Q: What does WC give for a sheet of PbSnO2 (+0.8% biaxial strain in its plane)?
A: The CBM depth below vacuum is 1.96 eV.

Task: estimate the GGA-PBE result for half-Heusler TiNiSi.
Answer: lowest ω_opt(Γ) (< 0 if imaginary) 293.5 cm-1 and Δn (ne − no) 0.000

Task: estimate the optB88-vdW result for a sheet of WReSe₄.
Answer: electron work function 4.48 eV

Task: estimate the GGA-PBE result for CrTi₂TaC₄ (space group Cmmm) (-1% uniaxial strain parallel to [001]).
Answer: net spin moment 0.00 μB per atom

Task: estimate the MACE-MPA-0 (machine-learned potential) result for Ca₂ZrTiO₆ (space group Pmm2) (remark: without LO-TO splitting).
Answer: highest optical phonon frequency at Γ 731 cm-1

Q: What does GGA-PBE give for Zn₄GeSiO₈ (space group I4̄) (remark: doubtful: it includes the strain energy of another functional's geometry)?
A: The formation energy per atom is -1.72 eV per atom.

Q: What does vdW-DF-cx give for a sheet of MoSSe (remark: doubtful)?
A: The ionization potential (IP) is 5.40 eV.

Q: What does revPBE give for ScHfCo₄ (space group F4̄3m) (remark: doubtful: it includes the strain energy of another functional's geometry)?
A: The formation energy per atom is -0.27 eV per atom.

Task: estimate the AM05 result for ordered W₀.₆₂₅Mo₀.₃₇₅ (space group P2) (P = 16 GPa).
Answer: V/N 14.9 Å³ per atom

Q: What does GGA-PBEsol give for SrCaHf2O6 (space group Imm2) (remark: doubtful: it includes the strain energy of another functional's geometry)?
A: The formation energy per atom is -3.40 eV per atom.

Q: What does SevenNet-0 (machine-learned potential) give for HfZrCSe (space group R3m) (remark: without LO-TO splitting)?
A: The highest optical phonon frequency at Γ is 431 cm-1.

Q: What does BLYP give for BaCaZr₂O₆ (space group Amm2)?
A: The formation energy per atom is -3.50 eV per atom.

Task: estimate the r2SCAN meta-GGA result for CdGeSi₂O₇ (space group C2) (remark: doubtful: it includes the strain energy of another functional's geometry).
Answer: formation energy per atom -2.36 eV per atom

Task: estimate the PET-MAD-S 1.6 (machine-learned potential) result for NbMoCSi (space group R3m).
Answer: V/N 13.5 Å³ per atom

Q: What does PBE+D3(BJ) give for InSbSTe₂ (space group R3m) (constrained to the BiSbSTe₂ lattice)?
A: The calculated lowest direct band-gap energy E_dir is 0.296 eV.

Q: What does GGA-PBEsol give for ordered Ga₁.₅Al₀.₅O₃ (space group R3) (remark: doubtful: it includes the strain energy of another functional's geometry)?
A: The formation energy per atom is -2.20 eV per atom.

Task: estimate the GGA-PBE result for HfSnO₄ (space group P3̄m1).
Answer: calculated density 3.336 g/cm^3, mean nearest-neighbour (NN) spacing 1.939 Å, cell parameter a 6.319 Å, c-axis length 10.40 Å and Sn-site bond length averaged over the 4 nearest neighbours 1.936 Å

Task: estimate the DFT-LDA result for YNMO (space group P6̄m2) (remark: doubtful).
Answer: density of electronic states g(E) within roughly 0.2 eV on either side of the Fermi level 0.256 states/eV per atom and spin polarization around the Fermi energy 30.15 %

Q: What does DFT-LDA give for VW3S7Se (space group P3m1) (on the lattice of NbW3S7Se) (remark: doubtful: the smearing may have much effect on the result)?
A: The net spin moment is 0.02 μB per atom.

Q: What does GGA-PBEsol give for Hf₂ZrTiO₈ (space group Cm) (+1.5% uniaxial strain parallel to [001])?
A: The cell parameter a is 10.97 Å, the b-axis length is 3.933 Å, the c-axis length is 7.965 Å, the calculated density is 6.472 g/cm^3, the mean nearest-neighbour (NN) spacing is 2.006 Å and the distance from titanium to the closest atom in its first coordination shell is 1.941 Å.

Task: estimate the r2SCAN meta-GGA result for Li₂GaAlO₄ (space group C2/m) (+1% (001) biaxial strain).
Answer: strain energy per atom 1.251 meV atom⁻¹ and ⟨σ∥⟩ (tension positive) 2.813 GPa

Task: estimate the SCAN result for TaTi2NbO8 (space group Pmmm).
Answer: calculated bandgap energy 0.00 eV

Task: estimate the PET-OMat-S (machine-learned potential) result for HgBa₂Ca₂Fe₃O₈ (space group P4/mmm).
Answer: bulk elastic modulus 67 GPa

Task: estimate the GFN1-xTB (tight binding) result for ordered Si₀.₅Ge₀.₅ (space group P6₃/mmc).
Answer: density of electronic states g(E) within roughly 0.2 eV on either side of the Fermi level 0.493 states/eV per atom, average vF 6.287 10⁵ m/s and E − E(Cm) 367.8 meV atom⁻¹